We ran DFT (LDA) on MoSeTe (space group Pm) and found that its N(E) within ~0.4 eV of E$_{F}$ is 0.344 states/eV per atom.

When a (10$\bar{1}$0) slab of PtPdSi (space group P$\bar{6}$2m) (16.7 Å thick film) is calculated with PET-OMAD-S (machine-learned potential), the surface energy is 1.83 J m-2.